With rSCAN, we obtain for rubidium sodium phosphide (Rb2NaP) (space group P63/mmc) an enthalpy of formation of -0.32 eV atom⁻¹. Calculations on rubidium magnesium antimonide (RbMg4Sb3) (space group P4/mmm) (at 4 GPa) with LC-ωPBE+SOC yield a lowest zone-center optical phonon frequency (negative if imaginary) of 67.26 cm-1.